We ran band alignment (HSE06, as a correction to r2SCAN) on the (111) surface plane of monoclinic O4 Sn1 Zr1 (P2/c, #13) (against: InP) (remark: about 0.4 eV less on a face of like energy) and found that its barrier for holes from InP by HSE06 is 2.90 eV.